1. ordered CdS0.8Se0.2 (space group Cm), neutral Cd vacancy defect (site 5 of 5), 30-site supercell: PBEsol+D3(BJ) (remark: doubtful: the moment doesn't fit the electron count, so bands are partly filled on this k-mesh) total magnetic moment per cell 0.864 μB, largest local spin magnetic moment μ_spin 0.173 μB
2. NaMnO4 (space group P21/c), Fe substituting for Mn, 1 in 4: MN15-L total magnetic moment per cell 1 μB, largest local spin magnetic moment μ_spin 1.071 μB
3. Rb2VAs2 (space group Ibam), Ta substituting for V, 1 in 6: r2SCAN meta-GGA total magnetic moment per cell 6 μB, largest local spin magnetic moment μ_spin 1.627 μB
4. Ti-Au-Al compound TiAuAl (space group F-43m), Hg at the Al position, site fraction 1/8: r2SCAN meta-GGA (remark: doubtful: the moment doesn't fit the electron count, so bands are partly filled on this k-mesh) total magnetic moment per cell 0.796 μB, largest local spin magnetic moment μ_spin 0.194 μB
5. Mg2AgO6I (space group R3), neutral I-on-Mg antisite (site 1 of 2), 40-atom cell: r2SCAN meta-GGA total magnetic moment per cell 1 μB, largest local spin magnetic moment μ_spin 0.223 μB
6. Ag2CO3 (space group P-6), In substituting for C (site 3 of 3), 1 in 6: r2SCAN meta-GGA total magnetic moment per cell 1 μB, largest local spin magnetic moment μ_spin 0.073 μB
7. TaSe3 (space group P21/m), Fe substituting for Ta (site 2 of 2), 1 in 8: HISS total magnetic moment per cell 3.429 μB, largest local spin magnetic moment μ_spin 3.777 μB
8. Rb-Mg-Bi compound RbMgBi (space group P4/nmm), neutral Mg vacancy defect, 24-site supercell: r2SCAN meta-GGA (remark: doubtful: the moment doesn't fit the electron count, so bands are partly filled on this k-mesh) total magnetic moment per cell 1.111 μB, largest local spin magnetic moment μ_spin 0.158 μB
9. Mg3Zn3S4Se2 (space group P3m1), P at the S position (site 3 of 4), dopant: P, 6.25%: TASK (remark: doubtful: the moment doesn't fit the electron count, so bands are partly filled on this k-mesh) total magnetic moment per cell 0.843 μB, largest local spin magnetic moment μ_spin 0.232 μB
10. Na5LaW4O16 (space group I41/a), Cd substituting for Na (6-fold site), 1 in 10: DFT (PBEsol) total magnetic moment per cell 1 μB, largest local spin magnetic moment μ_spin 0.191 μB
11. K3WO3F3 (space group R3), neutral K vacancy defect (site 2 of 3), 30-site supercell: r2SCAN meta-GGA (remark: doubtful: the moment doesn't fit the electron count, so bands are partly filled on this k-mesh) total magnetic moment per cell 0.799 μB, largest local spin magnetic moment μ_spin 0.158 μB
12. magnesium orthosilicate (Mg2SiO4) (space group P-3m1), Ni at the Mg position (site 2 of 2), site fraction 1/12: TM total magnetic moment per cell 2 μB, largest local spin magnetic moment μ_spin 1.611 μB
13. Hf3S2SeTe3, neutral S vacancy in a sheet, 36-atom cell: DFT-LDA (remark: doubtful) total magnetic moment per cell 0.000 μB
14. manganese iron silicide (MnFeSi2) (space group Fm-3m), In at the Si position, site fraction 1/16: r2SCAN meta-GGA (remark: doubtful) total magnetic moment per cell 5.054 μB, largest local spin magnetic moment μ_spin 0.865 μB
15. magnesium silver titanium sulfide (MgAg2TiS4) (space group I-4), Br at the S position, site fraction 1/16: DFT (PBEsol) (remark: doubtful: the moment doesn't fit the electron count, so bands are partly filled on this k-mesh) total magnetic moment per cell 0.816 μB, largest local spin magnetic moment μ_spin 0.417 μB
16. vanadium nickel silicide (V3Ni4Si4) (space group Immm), Ge at the Si position (8-fold site), site fraction 1/12: HSE06 hybrid DFT (remark: doubtful) total magnetic moment per cell 15.88 μB
17. Li7NbO6 (space group R3), neutral Li vacancy (site 2 of 3), 28-atom cell: DFT-LDA total magnetic moment per cell 1 μB, largest local spin magnetic moment μ_spin 0.428 μB
18. ordered SiS0.5Se1.5 (space group Cm), As at the Se position (site 3 of 3), site fraction 1/18: DFT-LDA total magnetic moment per cell 1 μB, largest local spin magnetic moment μ_spin 0.714 μB
19. scandium thallium indium bromide (ScTl2InBr6) (space group R3), Se at the Br position (site 2 of 2), site fraction 1/18: r²SCAN+rVV10 total magnetic moment per cell 1 μB, largest local spin magnetic moment μ_spin 0.254 μB
20. alpha-cadmium diphosphide, Fe at the Cd position, dopant: Fe, 12.5%: DFT (PBEsol) total magnetic moment per cell 4 μB, largest local spin magnetic moment μ_spin 2.859 μB
21. YSeF (space group P-6m2), As substituting for Se, 5.56% As: r²SCAN0 total magnetic moment per cell 1 μB, largest local spin magnetic moment μ_spin 0.328 μB
22. indium gallium aluminum arsenide (InGaAl4As6) (space group P3m1), neutral Al-on-As antisite defect (site 2 of 6), 48-site supercell: r2SCAN meta-GGA (remark: doubtful) total magnetic moment per cell 0.221 μB, largest local spin magnetic moment μ_spin 0.036 μB
23. ordered In0.375Ga0.25Al0.375As (space group P222), neutral As vacancy defect (next to 2 Al, 1 Ga and 1 In), 32-site supercell: r2SCAN meta-GGA (remark: doubtful) total magnetic moment per cell 0.333 μB, largest local spin magnetic moment μ_spin 0.050 μB
24. ordered Cs1.5Li1.5As (space group R-3m), neutral Li vacancy defect, 32-site supercell: HSE06 hybrid DFT total magnetic moment per cell 1 μB, largest local spin magnetic moment μ_spin 0.204 μB
25. double perovskite Ba2CoReO6, Tc at the Re position, site fraction 1/4: DFT (PBEsol) (remark: not the ground state) total magnetic moment per cell 8 μB, largest local spin magnetic moment μ_spin 2.360 μB
26. AgCd2GaS2Se2 (space group Cm), Bi at the Se position (next to 3 Cd and 1 Ga), site fraction 1/8: r2SCAN meta-GGA (remark: doubtful: the moment doesn't fit the electron count, so bands are partly filled on this k-mesh) total magnetic moment per cell 0.777 μB, largest local spin magnetic moment μ_spin 0.207 μB
27. Li2CrO2F (space group P-3m1), Hg at the Li position, site fraction 1/8: DFT (PBEsol) (remark: not the ground state) total magnetic moment per cell 12.96 μB, largest local spin magnetic moment μ_spin 2.561 μB
28. ordered In0.5Ga0.5P0.5Sb0.5 (space group P-4m2), Si at the Sb position (next to 4 Ga), site fraction 1/8: DFT-LDA (remark: doubtful) total magnetic moment per cell 0.039 μB, largest local spin magnetic moment μ_spin 0.006 μB
29. lithium niobium telluride (LiNbTe2) (space group P63/mmc), neutral Nb-on-Te antisite defect, 32-site supercell: AM05 (remark: doubtful: the moment doesn't fit the electron count, so bands are partly filled on this k-mesh) total magnetic moment per cell 0.816 μB, largest local spin magnetic moment μ_spin 0.316 μB
30. BaSi2 (space group P4332), Re substituting for Si, 1 in 16: DFT-LDA (remark: doubtful) total magnetic moment per cell 0.001 μB, largest local spin magnetic moment μ_spin 0.000 μB
31. tungsten tetrachloride (WCl4) (space group C2/m), neutral interstitial Cl, 40-site supercell: rVV10 (remark: doubtful: the moment doesn't fit the electron count, so bands are partly filled on this k-mesh) total magnetic moment per cell 0.750 μB, largest local spin magnetic moment μ_spin 0.176 μB
32. Ba2Cd2As3 (space group C2/m), neutral As vacancy (7-fold site), 42-atom cell: SOGGA11 (remark: doubtful: the moment doesn't fit the electron count, so bands are partly filled on this k-mesh) total magnetic moment per cell 0.532 μB, largest local spin magnetic moment μ_spin 0.014 μB